Calculated properties

V_O near the a-Al2O3/1L-WSe2 interface, 3.8 Å into the amorphous Al2O3 from interface 2, at a site bonded to 3 Al; r²SCAN+rVV10 (remark: one site in one model; one charge is only metastable; not converged with the cell's size; a lower structure may be missing; the same calculation in HSE06 missed its lab check); transition level above valence band of monolayer WSe2 (+2/+1) 1.86 eV
Se vacancy decorated with F near the amorphous HfO2/monolayer WSe2 interface, 1.6 Å into the monolayer WSe2 from interface 1; HISS (remark: one site in one model; includes a wider rearrangement of the stack; its depth differs with its charge; the same calculation in HSE06 missed its lab check); transition level above valence band of monolayer WSe2 (-2/-3) 1.81 eV